Calculated properties

## Mg3Al2N4 (C2/c, No. 15), sodium-for-magnesium substitution (12-fold site), with 8.33% sodium
PBE results
remark: doubtful: the moment doesn't fit the electron count, so bands are partly filled on this k-mesh
total magnetic moment per cell: 0.587 Bohr magnetons
largest on-site spin moment: 0.050 Bohr magnetons

## 2H-silicon carbide
PBEsol results
a: 3.075 Å
lattice constant c: 5.047 Å
measured: a = 3.082, c = 5.039 Å (α, hexagonal)

## NbNO (C2/m)
vdW-DF-cx results
remark: doubtful
harmonic mean of the directional hole effective masses: 1.732 m_0

## ordered In0.5Al0.5P (Pmn21, No. 31), (100) surface, 4.0-Å-thick slab
PBE results
electron affinity (EA): 3.51 eV

## CuPt-ordered Ga0.5Al0.5As
PBEsol results
mean atomic volume: 22.8 Å^3/atom

## CaSnSiO5 (C2/c), Ga substituting for Si, 1 in 4
PBEsol results
energy of substitution: 5.48 eV

## Ta2NbSi6, (001)-oriented film, t_film ≈ 13 Å, surface ∥ parent {0001}_hex
WC results
electron work function: 4.22 eV

## ordered Mg0.75Zn0.25O (Pm-3m, No. 221), silver-for-zinc substitution, 1 of 4 replaced
PBE results
remark: doubtful
total magnetic moment per cell: 0.408 Bohr magnetons
largest on-site spin moment: 0.137 Bohr magnetons